When Cu3AlIn2O6 (C2/m) is calculated with MACE-MPA-0 (machine-learned potential), the K_0 is 131 GPa.

When Ag2TaNbO6 (#146) is calculated with DFT-PBEsol, the K_0 is 172 GPa.

When YScTa2O8 (P1) is calculated with MACE-MPA-0 (machine-learned potential), the K_0 is 174 GPa.

When MgZn5O6 (#164) is calculated with DFT-PBE, the K_0 is 163 GPa.

When In4Ga4P2Sb3As3 (#5) is calculated with PET-OMat-S (machine-learned potential), the K_0 is 50 GPa.

We ran DFT-PBEsol on In2GaPAs2 (#156) and found that its K_0 is 63 GPa.

Experiment gives Ag (Fm-3m) a bulk modulus of 100.7 GPa (fcc). When Ag (Fm-3m) is calculated with PW91, the K_0 is 91 GPa.

When vacancy-ordered double perovskite Rb2SnCl6 is calculated with SevenNet-0 (machine-learned potential), the K_0 is 7 GPa.

When CoSnO3 (#155) is calculated with SevenNet-l3i5 (machine-learned potential), the K_0 is 146 GPa.

When Y2HfZrO7 (#74) is calculated with SevenNet-l3i5 (machine-learned potential), the K_0 is 167 GPa.

When MgCd4S4Te (#119) is calculated with DFT-PBE, the K_0 is 50 GPa.

We ran revPBE on CuAu-ordered AlGaN2 (P-4m2) and found that its K_0 is 182 GPa.